DFT results

* gaseous W(CO)5(thf), name: pentacarbonyl(tetrahydrofuran)tungsten: ωB97X-D3(BJ) shortest distance from the central tungsten atom to a ligand carbon atom 1.973 angstrom, longest W–C distance from the central atom to a ligand 2.057 angstrom, W(center)–O(ligand) distance 2.276 angstrom, smallest ∠(C–W–C) 88 °, θ_max(C–W–C) 178 °, narrowest C–W–O angle 91 °